compound & symmetry & system & functional & remark & ΔH$_f$ [eV/atom] & lab value \\
\hline
monoclinic Bi4 La1 Mg4 Na1 & No. 10 & - & BLYP+D3 & - & -0.62 & - \\
rhombohedral Au1 Cu1 Li4 Sb2 & No. 160 & - & PBEsol & - & -0.49 & - \\
Al2 S1 Se1 & - & 2D form & PBEsol & - & -0.77 & - \\
cubic Fe1 O3 Y1 & No. 221 & - & PBE & doubtful: it includes the strain energy of another functional's geometry & -2.17 & - \\
trigonal As1 Ga1 In1 N1 & No. 156 & - & SevenNet-0 (machine-learned potential) & - & -0.05 & - \\
rhombohedral Ge1 Sb2 Te4 & No. 160 & - & LDA & doubtful: it includes the strain energy of another functional's geometry & -0.09 & Ge1 Sb2 Te4 (layered tetradymite-like, R-3m): formation enthalpy -79.14 kJ/mol (298 K, silver-saturated, extrapolated from 455-505 K, EMF of galvanic cells) \\
monoclinic P4 Pd1 Zn1 & No. 7 & - & PBE & doubtful: it includes the strain energy of another functional's geometry & -0.22 & - \\
trigonal C1 Pb1 Si1 Sn1 & No. 156 & - & optB88-vdW & doubtful: it includes the strain energy of another functional's geometry & 0.46 & - \\
AlAs & Pa-3 & - & SCAN & - & -0.43 & AlAs (zincblende, F-43m): formation enthalpy -116.3 kJ/mol (300 K) \\
tetragonal Cu1 Ni1 Ti1 Zn1 & No. 99 & - & r²SCAN & doubtful: it includes the strain energy of another functional's geometry & -0.21 & - \\
hexagonal Ge1 Ir2 Pd2 Si1 & No. 187 & - & PBEsol & - & -0.23 & - \\
tetragonal Pb1 S5 Sn4 & No. 139 & - & LDA & - & -0.51 & - \\